First-principles data

Task: estimate the DFT-r2SCAN result for strontium oxide (SrO) (P-6m2).
Answer: net moment 0.00 μB/atom

Q: What does r2SCAN+rVV10 give for barium tetraborate (BaB4O7) (R-3)?
A: The net moment is 0.00 μB/atom.

Task: estimate the DFT-r2SCAN result for ZrAu4 (I4/m).
Answer: net moment 0.00 μB/atom

Q: What does DFT-r2SCAN give for Ir2VTi2B2 (Cmmm)?
A: The net moment is 0.00 μB/atom.

Task: estimate the DFT-PBEsol result for ZrCu3Se4 (P-43m).
Answer: net moment 0.00 μB/atom

Task: estimate the DFT-r2SCAN result for NbScP2 (P6_3/mmc).
Answer: net moment 0.00 μB/atom

Task: estimate the DFT-r2SCAN result for Pb2AuMg6 (P-62m).
Answer: net moment 0.00 μB/atom

Q: What does DFT-r2SCAN give for Ti2NaN3 (Cmcm)?
A: The net moment is 0.00 μB/atom.

Task: estimate the DFT-r2SCAN result for Mg2LaAs2 (P-3m1).
Answer: net moment 0.00 μB/atom

Q: What does DFT-r2SCAN give for TaH3As2O9 (Cc)?
A: The net moment is 0.00 μB/atom.

Task: estimate the DFT-r2SCAN result for RbP3Te2O12 (R-3c).
Answer: net moment 0.00 μB/atom

Q: What does DFT-r2SCAN give for Pb2Cs2ClF5 (P4mm)?
A: The net moment is 0.00 μB/atom.